DFT results

Crystal & Space group & System & Method & Remark & Result \\
\hline
rhombohedral BeCs₄P₂ & R3̄m, #166 & (101̄0) facet, 5.2 Å slab & r²SCAN+SOC & doubtful: it includes the strain energy of another functional's geometry & surface energy 0.24 J/m2 \\
cubic manganese hexafluorotitanate & Fm3̄m, #225 & V_Ti× center, 32-atom host supercell, chemical potentials taken from the elemental phases & r2SCAN & - & formation energy 12.70 eV \\